DFT results

With PET-OMat-S (machine-learned potential), we obtain for YNi₂Al₂ (I4/mmm, No. 139) (remark: without LO-TO splitting) a highest optical phonon frequency at Γ of 335 cm-1. With GAM, we obtain for a (101) slab of Sc₄Zn (I4/mmm, No. 139) (12.7 Å film) (remark: doubtful: it includes the strain energy of another functional's geometry) a surface formation energy of 1.7 J m⁻².